Simulation summary

formula	space group	method	remark	enthalpy of formation [eV per atom]	measured
SnO2	Fd-3m	LAK	-	-1.74	SnO2 (tetragonal, P42/mnm): formation enthalpy = -581 kJ/mol (293 K)
Ta2IrNi8	C2/m	optPBE-vdW	doubtful: it includes the strain energy of another functional's geometry	-0.26	-